With r2SCAN meta-GGA, we obtain for LaLuSc2O6 (space group P-3m1) ((0001) biaxial strain, ε = -0.5%) a directional harmonic mean hole mass ⟨1/mh*⟩⁻¹ of 1.968 m_e, an E(ε) − E(0) of 0.698 meV/atom and an average of the two in-plane principal stresses (tension taken as positive) of -1.257 GPa.